First-principles data

Formula, System, Functional, Remark, Result
amorphous 1:4:1 indium-gallium-zinc oxide, "Ga atom (bonded to 4 O; 3.41 Å from the defect) at interstitial H (charge +1; as a hydroxyl; nearest metals Ga at 2.3 Å, Ga at 2.6 Å, In at 2.7 Å, Zn at 3.0 Å and Ga at 3.2 Å)", LAK on r2SCAN geometries, such values missed their lab check; a learned potential made the glass, C_Q (e²qQ/h) of ⁷¹Ga -14.8 MHz
amorphous gallium-zinc oxide (5:1 Ga:Zn), "Ga atom (with a share of the trapped electrons; neighbours O at 1.84, 1.84 and 1.87 Å; nearest metal Ga at 2.40 Å; 1.68 Å from the defect) at an O vacancy (charge 0; the missing O was bonded to 2 Ga and 1 Zn; nearest metals Ga at 1.6 Å, Ga at 1.7 Å, Zn at 2.6 Å, Ga at 3.0 Å and Ga at 3.3 Å)", LAK on r2SCAN geometries, such values missed their lab check; a learned potential made the glass, C_Q (e²qQ/h) of ⁷¹Ga -13.6 MHz; η_Q 0.36
amorphous indium-gallium oxide (1:2 In:Ga), "Ga atom (bonded to 4 O at 1.84 to 1.87 Å), melt-quench model no. 5, without defects", HSE06 on r2SCAN geometries, such values missed their lab check; a learned potential made the glass, C_Q (e²qQ/h) of ⁷¹Ga -19.0 MHz
amorphous 1:2:1 indium-gallium-zinc oxide, "Ga atom (bonded to 4 O; to 5 O without the defect; 2.60 Å from the defect) at an O vacancy (charge +2; the missing O was bonded to 2 Ga and 1 Zn; nearest metals Ga at 1.9 Å, Zn at 2.3 Å, Ga at 2.6 Å, Zn at 3.2 Å and Zn at 3.2 Å)", HSE06 on r2SCAN geometries, "such values missed their lab check; a learned potential made the glass; the sign means little, as η is near 1", C_Q (e²qQ/h) of ⁷¹Ga 21.8 MHz